chlorine-terminated Si(001)-2×1 surface, reaction Ge2H6(g) + Cl* → GeH3* + GeH3Cl(g) (exchange with a surface group; the two bonds swap partners) at a surface Si atom, lateral cell area of 2.36 nm² | rev-vdW-DF2//r2SCAN+rVV10 (remark: not checked against measurements; other bonds change too; the product isn't quite the equation's) | reverse barrier (from the adsorbed products) 0.59 eV
a-InGaZnO4 obtained at a quenching rate of 3 K ps⁻¹, O vacancy holding one H (charge 0; as H on metal; the missing O was bonded to 1 In, 1 Ga and 1 Zn; nearest metals Zn at 1.7 Å, In at 2.0 Å, Ga at 2.4 Å, Ga at 3.4 Å and Ga at 3.6 Å) | HSE06 on r2SCAN geometries (remark: not checked against measurements; a learned potential made the glass; this form is never the stable one in HSE06) | standard deviation of the whole ESR pattern from In, Ga and H hyperfine splittings 256.0 mT | standard deviation of the whole ESR pattern from In, Ga and H hyperfine splittings (without the nucleus that adds most) 30.0 mT | participation ratio of the spin (as a share of a cell of about 170 atoms) 0.048
amorphous SiCN:H with a hydrogen content of 21 at.% (simulation cell Si46N32C26H28), one CO molecule, guest in the most stable position of one cell, its centre 2.16 Å from the nearest atom of the empty glass, nearest guest–host pair O–H at 2.48 Å | r2SCAN on r2SCAN+rVV10 geometries (remark: not checked against measurements; the glass is a bond-switching model; bonds of the glass change; for the intact gas, which may also react with the glass; counted from a lower form of the glass) | solution energy (from the free gas, negative if bound) -0.10 eV
amorphous SiO2 film surface with an areal OH density of 4.1/nm², reaction O-H* + MoCl5 → O-MoCl4* + HCl at a full inhibitor layer of (dimethylamino)trimethylsilane (bound by SiMe3(NMe2) + H* → SiC3H9* + C2H7N; 2.8 per nm²), less one molecule per cell,, in-plane cell area 1.45 nm², pressure of the gas 10 Pa | transition-state theory on rev-vdW-DF2//r2SCAN+rVV10 (remark: not checked against measurements; one patch of a glass that a learned potential made; the slab has a lower form; with estimated vibrations) | log10 of the net rate per site in s⁻¹, ignoring competing reactions (250 °C) -4.3 | log10 of the net rate per site in s⁻¹, ignoring competing reactions (400 °C) -3.5 | log10 of the net rate per site in s⁻¹, ignoring competing reactions (550 °C) -3.0